With DFT (PBEsol), we obtain for Ti4SiC2Sb in P-6m2 an E_f of -0.82 eV atom⁻¹. Calculations on the nickel zinc arsenide NiZnAs in P4/nmm with r2SCAN meta-GGA yield an E_f of -0.25 eV atom⁻¹. With MS1, we obtain for Pt5Al in P4/mmm an E_f of -0.42 eV atom⁻¹. Calculations on HfSi3C4 in Amm2 with r2SCAN meta-GGA yield an E_f of -0.17 eV atom⁻¹. With DFT (PBEsol), we obtain for intermetallic Pd₅In in R32 an E_f of -0.30 eV atom⁻¹. With optB88-vdW, we obtain for Ca₂SiSe₅ in Cm an E_f of -1.09 eV atom⁻¹. With HSE06 hybrid DFT, we obtain for Ga₄NP₂Sb in R3m an E_f of -0.14 eV atom⁻¹. With r2SCAN meta-GGA, we obtain for Al₃GaC₂O₂ in Fmm2 an E_f of -1.28 eV atom⁻¹. With DFT (PBEsol), we obtain for InGa3As4 in P-4m2 an E_f of -0.27 eV atom⁻¹. With r2SCAN meta-GGA, we obtain for Cd3HgSeTe3 in R3m an E_f of -0.50 eV atom⁻¹. Calculations on the magnesium lanthanum copper germanide MgLaCu₂Ge₂ in P-3m1 with TM (remark: doubtful: it includes the strain energy of another functional's geometry) yield an E_f of -0.52 eV atom⁻¹. With AM05+SOC, we obtain for CaPdTe in P-6m2 an E_f of -1.03 eV atom⁻¹.